Calculated properties

According to r²SCAN, a sheet of GeSb2Se2Te2 (R3m) (2 layers) (remark: doubtful) has an electron affinity of 4.58 eV.
At the PBEsol level, a 2D slab of diniobium pentoxide shows an electron affinity of 6.46 eV.
According to HSE06@PBE, the (010) surface of GaAl3N4 (Cm) (7.8 Å film) has an electron affinity of 2.85 eV.
At the r²SCAN level, AlGaNAs (11-20) (No. 156) (7.2 Å thick film) shows an electron affinity of 4.50 eV.
At the PBE level, rutile germanium(IV) oxide (100) (4.5 Å thick film) shows an electron affinity of 6.12 eV.
At the HSE06@PBE level, rocksalt caesium chloride (001) (3.5 Å thick film) shows an electron affinity of 1.05 eV.
According to LDA, hexagonal-diamond germanium (11-20) (No. 194) (H-terminated 10.0 Å slab) has an electron affinity of 3.40 eV.
According to RPBE, ordered Ga0.5Al0.5Sb (11-20) (No. 156) (11.0 Å thick film) has an electron affinity of 3.79 eV.
At the revPBE+D3(BJ) level, a 2D slab of In6Te2Se3S (No. 8) (2-layer slab) (remark: doubtful) shows an electron affinity of 4.30 eV.
At the LDA level, a 2D slab of InSbSeTe2 (No. 160) (1L) (remark: doubtful) shows an electron affinity of 4.59 eV.
At the HSE06@PBE level, chalcopyrite silver selenogallate (110) (6.3 Å thick film) shows an electron affinity of 3.94 eV.
According to LDA, the (11-20) surface of CuPt-ordered Ga2PAs (R3m) (3.9 Å film) has an electron affinity of 3.78 eV.
In the lab, the (110) surface of GaAs (F-43m) shows an electron affinity of 4.07 eV (single crystal, (110) face, photoelectric threshold minus gap). At the PBEsol level, gallium monoarsenide (110) (10.2 Å thick film) shows an electron affinity of 4.04 eV.
Measurements on CdSnP2 (chalcopyrite, I-42d) find an electron affinity of 4.41 eV. According to r²SCAN, cadmium tin diphosphide chalcopyrite (110) (8.3 Å thick film) has an electron affinity of 4.32 eV.
Experimentally, TiO2 (rutile, P42/mnm) has an electron affinity of 4 eV. According to PBE, the (010) surface of brookite TiO2 (Pbca) (4.6 Å film) has an electron affinity of 4.72 eV.
According to r2SCAN+D4, the (11-20) surface of BeZn2SSe2 (P3m1) (3.8 Å film) has an electron affinity of 2.81 eV.